compound, case, theory, remark, adsorption energy E_ads of the reactant (negative = exothermic) [eV], E(separated products) − E(separated reactants) [eV], "final-state energy with the by-product desorbed, referenced to the isolated reactants (best site found) [eV]", ΔE_rxn from separated reactants to products still adsorbed on the surface [eV], energy required to desorb the gaseous product [eV]
amorphous InGaZnO4 surface with 6.9 OH groups per square nanometer, "reaction O-H* + InCl3 → O-InCl2* + HCl (first ligand exchange), periodic cell with a 1.16 nm² cross section", RPBE//r2SCAN+rVV10, not checked against measurements; one patch of a glass that a learned potential made, -0.64, 0.07, -0.13, 0.35, -0.28